DFT-r2SCAN run on tetragonal EuGe3Pd [I4mm], (100)-oriented surface, 6.6 Å film finished: WF = 4.01 eV
DFT-PBEsol run on Ba3SrPt4In8 [Cm] finished: calculated VBM–CBM gap = 0.00 eV